Q: What does WC give for diamond-cubic germanium?
A: The empirical-model Hv is 6.997 GPa, the speed of sound (longitudinal, polycrystalline) is 4.978 km s⁻¹, the shear sound speed (polycrystalline) is 2.974 km s⁻¹ and the Debye characteristic temperature from elastic data is 344.4 K.
In experiments on it, the microindentation hardness is 7.644 GPa, the longitudinal speed of sound is 5.18 km/s (293 K), the transverse speed of sound is 3.18 km/s (298 K, quasi-isotropic) and the Debye temperature is 378 K (diamond cubic, calorimetric, from low-temperature heat capacity).